{"formula": "Cu2ZnO4", "sg": "I41/amd", "case": "+2% biaxial strain in the (110) plane", "xc": "DFT (PBE)", "theoretical energy band gap [eV]": 0.36}